DFT results

| compound | symmetry | case | method | remark | result | experiment |
|---|---|---|---|---|---|---|
| NbAu6Ag | C2/m | -1.2% strain applied along the [001] axis | r2SCAN meta-GGA | - | V/N 17.4 Å^3/atom | - |
| CuCN | P6mm | fixed AuCN cell | rev-vdW-DF2 | doubtful: two programs disagree under rev-vdW-DF2 | calculated band gap 1.41 eV | - |
| Ag2CdSTe | P3m1 | - | PET-OMat-S (machine-learned potential) | without LO-TO splitting | highest optical phonon frequency at Γ 252 cm-1 | - |
| MgSc2S4 thiospinel | - | -1.5% strain applied along the [001] axis | PET-MAD-S 1.6 (machine-learned potential) | - | energy relative to the unstrained structure 0.883 meV atom⁻¹; σ (uniaxial, tension positive) -0.833 GPa | - |
| MgZnO2 | I-42d | +1.5% (001) biaxial strain | MACE-MPA-0 (machine-learned potential) | - | energy relative to the unstrained structure 1.853 meV atom⁻¹; mean in-plane stress (negative in compression) 1.587 GPa | - |
| BaVNiP2 | I-4m2 | - | DFT (PBEsol) | - | incompressibility 82 GPa | - |
| ZrTa3 | Fm-3m | - | sX-LDA | - | V/N 18.2 Å^3/atom | - |
| Ag3GeF7 | R3m | - | HSE06 hybrid DFT | - | electron effective mass 0.48 m0 | - |
| TiV2W | Immm | (100) biaxial strain, ε∥ = -3%, ε⊥ = 0 | r2SCAN meta-GGA | - | calculated band gap 0.00 eV | - |
| SrMgAg5 | I-4m2 | - | r²SCAN+SOC | doubtful: it includes the strain energy of another functional's geometry | formation energy from the elements -0.20 eV per atom | - |
| SiP2O7 | P63/m | - | DFT (PBEsol) | without LO-TO splitting | highest optical phonon frequency at Γ 1260 cm-1 | SiP2O7 (cubic, Pa-3): highest zone-centre phonon = 1234 cm⁻¹ (polycrystal, Ag mode, Raman spectroscopy) |
| BaBiSe2F | P4/nmm | ε = +1.5% along [110], all other strain components zero | HSE06 hybrid DFT | - | electron effective mass 0.16 m0 | - |
| ScOBr | C2/m | - | rVV10 | doubtful | hole effective mass (harmonic mean over directions) 1.316 m0 | - |
| TaPtNi2 | P4/mmm | - | r2SCAN meta-GGA | - | V/N 13.3 Å^3/atom | - |
| LaMnGe | P4/nmm | +1% strain applied along the [001] axis | HSE06 hybrid DFT | - | calculated band gap 0.00 eV | - |
| TiGeSe | P4/nmm | - | PET-MAD-S 1.6 (machine-learned potential) | - | incompressibility 107 GPa | - |
| Co4Ga | I4/m | FM state | PBEsol+SOC | - | density of states within about 0.4 eV of the Fermi energy 1.251 states/eV per atom; max. atomic spin moment ms 1.325 Bohr magnetons; maximum absolute site-resolved orbital moment m_orb 0.068 Bohr magnetons | - |
| PdTl2F5 | P4/mmm | - | DFT (PBEsol) | - | formation energy from the elements -1.53 eV per atom | - |
| C8H8O2Te2 | P-1 | +1% biaxial strain in the (001) plane | HSE06+D3 | - | unit-cell edge length a 4.129 Å; b lattice parameter 5.987 Å; c lattice constant 10.44 Å; mass density 2.582 g/cc; average nearest-neighbour interatomic distance 1.240 Å; smallest first-neighbour distance of tellurium 2.066 Å | - |
| EuSrTi2O6 | I-42m | - | mBEEF | - | V/N 11.9 Å^3/atom | - |
| CdPd5AlGa | I4mm | - | MS0 | - | calculated band gap 0.00 eV | - |
| YScCS | P63mc | - | DFT (PBEsol) | - | incompressibility 122 GPa | - |
| α-Sr2VO4 | - | -1.5% (001) biaxial strain | PBEsol+SOC | - | density of states within about 0.2 eV of the Fermi energy 0.262 states/eV per atom; max. atomic spin moment ms 0.776 Bohr magnetons; maximum absolute site-resolved orbital moment m_orb 0.017 Bohr magnetons | - |
| NbAg3Zn2 | P4/mmm | fixed NbPd3Zn2 cell | r2SCAN meta-GGA | - | calculated band gap 0.00 eV | - |